DFT results

With DFT (r2SCAN), we obtain for Ir-193 Mossbauer data on monoclinic Na2Tl2IrO6 (C2/m) an isomer shift against Ir metal (Ir) of -0.29 mm/s.